1. antipolar orthorhombic Pbca HfO2 with a holmium cation fraction of 18.8% and a compensating oxygen-vacancy concentration of 4.69% of O sites, stress-free, one quasi-random Hf26Ho6O61 cell: r²SCAN+rVV10 (remark: a more distorted form of the stress-free antipolar phase is lower) effective number of nearest neighbors of Ho 6.6, mean bond length at Ho sites 2.282 Å, effective number of nearest neighbors of Hf 6.5, mean bond length at Hf sites 2.124 Å, effective number of nearest neighbors of O 3.4, mean bond length at O sites 2.143 Å
2. antipolar orthorhombic Pbca ZrO2 with a holmium cation fraction of 6.25% and a compensating oxygen-vacancy concentration of 1.56% of O sites, stress-free, one quasi-random Zr30Ho2O63 cell: r²SCAN+rVV10 effective number of nearest neighbors of Ho 6.4, mean bond length at Ho sites 2.259 Å, effective number of nearest neighbors of Zr 6.7, mean bond length at Zr sites 2.147 Å, effective number of nearest neighbors of O 3.4, mean bond length at O sites 2.150 Å